Calculations on the (11-20) TiAuAl surface in P-6m2, hexagonal (film 4.3 angstroms in thickness) with r2SCAN+SOC (remark: doubtful) yield a near-Fermi-level density of states (DOS, window half-width ≈ 0.2 eV) of 1.234 states/eV per atom. Calculations on Cs2MgCrH6 in P-3m1 with HSE06 yield a total magnetic moment per atom of 0.2 μ_B/atom. With r²SCAN, we obtain for a (001) film of BaCuSe2 (about 9 Å thick (on the ordered crystal's own axes), with S for the outermost Se) a near-Fermi-level density of states (DOS, window half-width ≈ 0.2 eV) of 0.306 states/eV per atom. Calculations on a neutral Zr vacancy in La2ScZrAs4 in P2/m (32-atom cell) with HSE06 yield a near-Fermi-level density of states (DOS, window half-width ≈ 0.4 eV) of 0.160 states/eV per atom. With HSE12s, we obtain for the (110) Zr2Al3 surface in P4/m, tetragonal (film 14.0 angstroms in thickness) a work function Φ of 3.6 eV. Calculations on the Bi_Sb defect (site 2 of 2) in In2PSb in P1, triclinic (site fraction 1/9) with r2SCAN+SOC (remark: doubtful: it includes the strain energy of another functional's geometry) yield a substitution energy of 0.5 eV. Calculations on the Si_Ga defect (site 1 of 2) in ZnGa4GeN6 in Cm, monoclinic (site fraction 1/12) with r²SCAN yield a substitution energy of 0.7 eV. With PBEsol, we obtain for Mg8Ta3NbO18 in P3, trigonal an enthalpy of formation of -2.9 eV per atom. Calculations on the (010) PtPd5GeSi2 surface in Amm2, orthorhombic (film 5.6 angstroms in thickness) with r²SCAN yield a surface energy of 1.6 J/m². Calculations on the Sc_Rh (q = 0) defect (14-fold site) in Sc3Rh4Cu in R-3m, rhombohedral (32-atom simulation cell) with PBEsol yield a near-Fermi-level density of states (DOS, window half-width ≈ 0.4 eV) of 0.431 states/eV per atom. Calculations on In2Se in P63/mmc with r²SCAN yield a near-Fermi-level density of states (DOS, window half-width ≈ 0.4 eV) of 0.273 states/eV per atom. With PBEsol, we obtain for the (110) MgTaRuIr surface in F-43m, cubic (film 15.4 angstroms in thickness) a computed E_gap of 0.0 eV.